{"formula": "ZrSi2", "sg": "Cmcm", "case": "dilute Hf solute", "xc": "DFT-r2SCAN", "remark": "it replaces Zr; with a chemical potential of -1.97 eV for the replaced atom", "dissolution energy from the elemental solute [eV]": -1.68}
{"formula": "BN", "case": "interstitial O (Oᵢ) diffusion, hexagonal, charge state -2", "xc": "CCSD(T) embedded in RPA+", "remark": "this method missed its lab check", "energy barrier for diffusion within the (0 0 1) plane [eV]": 0.37}
{"formula": "KSbS₂(010) surface", "sg": "C2/c, No. 15", "case": "top layer K, then Sb, from the bulk band edges", "xc": "DFT-HSE06", "IP [eV]": 4.44}
{"formula": "beta-Ga₂O₃", "case": "Mg-H pair (Mg(Ga)–Hᵢ)", "xc": "DFT-HSE06", "binding energy of the complex for (Mg(Ga)–Hᵢ)¹⁺ from Mg(Ga)⁰ + Hᵢ¹⁺ (energy cost of separating the pair) [eV]": 0.35, "binding energy of the complex for (Mg(Ga)–Hᵢ)⁰ from Mg(Ga)¹⁻ + Hᵢ¹⁺ (energy cost of separating the pair) [eV]": 0.65}
{"formula": "CdZnSe₂ (cadmium zinc selenide)", "sg": "P-4m2, No. 115", "case": "neutral Zn vacancy (V(Zn)), Zn-rich conditions", "xc": "r²SCAN+rVV10", "E_f (unrelaxed) [eV]": 3.96, "net magnetic moment change Δμ [Bohr magnetons]": 0.0}
{"formula": "ZrSnS₃ (zirconium tin sulfide)", "sg": "Pnma, No. 62", "case": "Zr vacancy (V(Zr)), at the defect's most favorable μ limit", "xc": "r²SCAN+rVV10 with HSE06 band edges", "remark": "further charges may be stable", "formation energy at the VBM for charge state +2 [eV]": 2.56, "formation energy at the VBM for charge state +1 [eV]": 3.05, "formation energy at the VBM for charge state 0 [eV]": 2.92, "formation energy at the VBM for charge state -1 [eV]": 4.11, "formation energy at the VBM for charge state -2 [eV]": 4.11, "formation energy at the VBM for charge state -4 [eV]": 5.91}
{"formula": "GaAs (gallium arsenide)", "case": "Cu-S pair (Cu(Ga)–S(As))", "xc": "DFT-HSE06", "binding energy of the complex for p-type limit, E_F = E_v (energy cost of separating the pair) [eV]": 0.52, "binding energy of the complex for E_F = E_v + E_g/2 (energy cost of separating the pair) [eV]": 0.96, "binding energy of the complex for n-type limit, E_F = E_c (energy cost of separating the pair) [eV]": 0.96, "binding energy of the complex for neutral pair from neutral constituents (energy cost of separating the pair) [eV]": 1.87}
{"formula": "BaV₃O₈ (barium vanadium oxide)", "sg": "P2₁/m, No. 11", "case": "(001) surface, top layer O, then O and V, from the bulk band edges", "xc": "r²SCAN+U", "EA [eV]": 6.11}